DFT results

HSE06 on r2SCAN geometries gives a Ga atom (bonded to 4 O; 3.77 Å from the defect) at interstitial H (charge +1; as a hydroxyl; nearest metals Zn at 2.6 Å, In at 2.6 Å, In at 2.7 Å, Zn at 2.9 Å and Zn at 3.1 Å) in low-density amorphous InGaZnO4 (5.24 g/cm³) (remark: such values missed their lab check; a learned potential made the glass) a quadrupole coupling C_Q of ⁷¹Ga of 23.2 MHz. r2SCAN+rVV10 predicts that the band of the antisymmetric C-H stretch of CH2 bonded to C and N (2 modes per cell) at the reacting site before the step O-H* + O-Hf(NEtMe)3* → (O)2Hf(NEtMe)2* + HNEtMe (earlier: Hf(NEtMe)4 binds at O-H and loses NEtMe as HNEtMe) on amorphous SiO2 surface with 4.1 OH groups per nm² (1.5 nm² cell) (remark: such values missed their lab check in r2SCAN+rVV10; one small patch, and a learned potential made the glass) has a harmonic wavenumber (intensity-weighted mean) of 2965 cm-1, an anharmonic wavenumber (Morse estimate) of 2828 cm-1 and a harmonic wavenumber with D in place of H of 2199 cm-1. r2SCAN+rVV10 gives a C atom (bonded to 2 H and 2 C; one of 2 alike) of intact adsorbed 3-hexyne on (2×2)-O/Ru(0001) (0.25 ML, hcp hollow) (coverage 0.99 per nm²) a bond length C-H of 1.09 Å, a shortest bond length C-C of 1.50 Å, a longest bond length C-C of 1.52 Å and a height above the adsorbate-free surface's top heavy atom of 1.8 Å. HSE06 predicts that La on Hf's site in monoclinic HfO2 (P21/c) (net spin 2 μB at charge +1 and 1 μB at charge 0) (remark: the same atoms are lower as another defect; such energies were too low in their lab check) has a vertical emission energy if radiative (electron capture at charge +1) of 3.88 eV.